{"formula": "SnAg6SO8", "sg": "I41/amd", "case": "-1% biaxial strain in the (110) plane", "xc": "r2SCAN", "volume per atom [A^3/atom]": 14}
{"formula": "Ca2ScAgS4", "sg": "P2/m", "xc": "PBEsol", "volume per atom [A^3/atom]": 20}